Computed values

HSE12s gives Ag₂Cu₃F₈ (C2/m) a calculated VBM–CBM gap of 4.24 eV. DFT (PBEsol) predicts that Ti substituting for Ta in half-Heusler TaCoSn (F-43m) (1 in 8) (remark: doubtful) has a total spin magnetic moment of the cell of 0.283 μ_B and a max. atomic spin moment ms of 0.038 μ_B. r2SCAN meta-GGA gives Zr₂Ni₂Ag (P4/mbm) a mean atomic volume of 16.5 Å³/atom. DFT (PBEsol) predicts that the (001) surface plane of CsPO₂H₂ (Pnma) (11.9 Å thick) has an E_vac − E_CBM of 0.66 eV.